Simulation summary

Task: estimate the r2SCAN molecular dynamics result for one impact of a neutral 5 eV Ar atom on (0001) graphite surface (incidence angle 60° from the surface normal, impact parameters 1.79 and 1.37 Å to two top-layer C atoms, slab at 0 K, depth measured from the topmost host atom, positive inward) (remark: the total energy wasn't well conserved; one trajectory, not a mean).
Answer: kinetic energy of the target slab 72.8 fs into the simulation 0.51 eV, kinetic energy of the target slab 88.4 fs into the simulation 0.50 eV, kinetic energy of the target slab 119.6 fs into the simulation 0.53 eV, kinetic energy of the target slab 135.2 fs into the simulation 0.52 eV, kinetic energy of the target slab 150.7 fs into the simulation 0.44 eV and kinetic energy of the target slab 181.9 fs into the simulation 0.80 eV